DFT results

Task: estimate the PBEsol on HSE06 geometries result for the point defect Ta(Si) in Si (charge -1, spin 1, about Td symmetry, nucleus: Ta with 4 Si at 2.49 Å, part of the defect and with the most spin) (remark: transition-metal guests' couplings missed their lab check; much of the isotropic part may be the PAW potential's error; the PAW potential made test molecules' isotropic parts too large; the orbital term is left out, and may be large; the isotropic part lacks core polarization).
Answer: isotropic hyperfine interaction parameter for tantalum-181 -27.6 MHz